Simulation summary

| formula | space group | case | functional | formation energy per atom [eV/atom] |
|---|---|---|---|---|
| Nb6GeSb | Pm-3 | 1 + 1 superlattice | PET-OMat-S (machine-learned potential) | -0.26 |